Simulation summary

Within hybrid DFT (HSE06), interstitial He (He_i) diffusion in zinc-blende GaAs in F-43m, No. 216 (neutral charge state) is found to have a three-dimensional migration energy of 0.66 eV.
Within HSE06 on a learned potential's paths, K migration by the interstitial mechanism in KC6O3NH2Cl2 in P-1 (charge: 1, path: the easiest) is found to have a migration energy of 0.46 eV.
O vacancy (V_O) diffusion in Nb2BaO6 in Pbam, No. 55 (ion charge: -2, path: the easiest) was studied in r2SCAN on a learned potential's paths, where its migration energy equals 0.50 eV.
Within DFT (r2SCAN), interstitial Br (Br_i) diffusion in monoclinic HfO2 in P21/c, No. 14 (1+ charge state) is found to have an E_m in the (1 0 0) plane of 1.71 eV and an E_m (3D, upper bound) of 2.17 eV.
Interstitial Ta (Ta_i) diffusion in monoclinic ZrO2 in P21/c, No. 14 (5+ charge state) was studied in DFT (r2SCAN) (remark: The lowest form's or the saddle's largest moves, in the smaller cell and then in HSE06, add up to over 0.8 Å, so HSE06's value is less sure), where its migration energy along [1 0 1] equals 2.09 eV, its activation barrier for migration along the (0 1 0) plane (upper bound) equals 2.38 eV and its E_m (3D, upper bound) equals 2.46 eV.
Within r2SCAN+U on a learned potential's paths, F migration by the vacancy mechanism in rutile NiF2 in P42/mnm (charge: -1, path: the easiest) is found to have a migration energy of 0.81 eV.
Within RPA+ on r2SCAN's orbitals, interstitial Pd (Pd_i) diffusion in β-Si3N4 (neutral charge state) (remark: this method missed its lab check) is found to have a migration energy along the [0 0 1] direction of 0.23 eV.
Within DFT (r2SCAN), F vacancy (V_F) diffusion in fluorite-type BaF2 (1+ charge state) is found to have a barrier height for a single migration step of 3.10 Å (shortest jump length) of 0.37 eV.
Within hybrid DFT (HSE06), interstitial Ru (Ru_i) diffusion in 4H-SiC (neutral charge state) (remark: this method missed its lab check) is found to have an E_m in the (0 0 1) plane of 1.70 eV.
Within HSE06 on a learned potential's paths, O vacancy (V_O) diffusion in ordered Hf0.75Ti0.25O2 in P-1, No. 2 (ion charge: -2, path: the easiest) is found to have a migration energy of 0.88 eV.
Within RPA+ on HSE06's orbitals, interstitial Mo (Mo_i) diffusion in wurtzite GaN (2+ charge state, unpaired electrons: 2) (remark: this method missed its lab check) is found to have an E_m in the (0 0 1) plane of 1.63 eV.
Within DFT (r2SCAN), S migration by the interstitial mechanism in Ga2O3 (β-phase, charge +2) (remark: this method missed its lab check) is found to have a migration energy along the [0 1 0] direction of 0.85 eV.